Computed values

MFM capacitor at V = 0 (film: Pca21 ZrO₂ (001), both electrodes: W (110)), 10 cation layers in the film, W (bcc, Im-3m) strained to the film's in-plane lattice, sharp-interface monodomain model, P defined with respect to cubic fluorite | PBEsol on r2SCAN+rVV10 geometries (remark: the same calculation in HSE06 missed its lab check) | Φn (P pointing away from the interface) 1.35 eV | electron barrier height for polarization directed toward the interface 1.62 eV | depth of the valence-band maximum below the electrode Fermi level (P away from the interface) 2.48 eV | EF − EV at the interface that the polarisation points towards 2.22 eV
MFM capacitor at V = 0 (film: Pca21 Hf₀.₅Zr₀.₅O₂ (111), both electrodes: Ru (0001)), 6 cation planes thick, ordered alloy, hcp Ru strained to fit the film, abrupt single-domain model, polarization counted from cubic fluorite, with In in place of all the outermost cations and 1/2 O removed for each outermost cation at its top interface, polarized away from the top interface | r2SCAN+rVV10 (remark: the same calculation in HSE06 missed its lab check) | Φn (P pointing away from the interface) 2.67 eV | electron barrier height for polarization directed toward the interface 2.01 eV | depth of the valence-band maximum below the electrode Fermi level (P away from the interface) 1.87 eV | EF − EV at the interface that the polarisation points towards 2.53 eV
ferroelectric orthorhombic (Pca2_1) Hf₀.₅Zr₀.₅O₂(001) sandwiched between RuAl(110) electrodes under short-circuit conditions, 8 ML (cation planes), ordered, CsCl-type RuAl strained in-plane to the film, sharp interfaces, single domain, cubic-fluorite reference for P, 1/2 extra O per terminal cation at the top interface, P toward the top interface | PBEsol with a finer k-mesh on r2SCAN+rVV10 geometries (remark: the same calculation in HSE06 missed its lab check) | Φn (P pointing away from the interface) 1.38 eV | electron barrier height for polarization directed toward the interface 1.44 eV | depth of the valence-band maximum below the electrode Fermi level (P away from the interface) 2.66 eV | EF − EV at the interface that the polarisation points towards 2.59 eV
a shorted capacitor of polar (Pca21) Hf0.5Zr0.5O2 (001) between Ti-ended TiN(111) electrodes, 8 cation planes thick, ordered alloy, rock-salt TiN strained to fit the film, abrupt single-domain model, polarization counted from cubic fluorite, with Pt in place of the metal of the electrode's first plane at its top interface, polarized toward the top interface | PBEsol with a finer k-mesh on r2SCAN+rVV10 geometries (remark: the same calculation in HSE06 missed its lab check; an electrode reconstructed) | Φn (P pointing away from the interface) 0.93 eV | electron barrier height for polarization directed toward the interface 2.50 eV | depth of the valence-band maximum below the electrode Fermi level (P away from the interface) 3.16 eV | EF − EV at the interface that the polarisation points towards 1.59 eV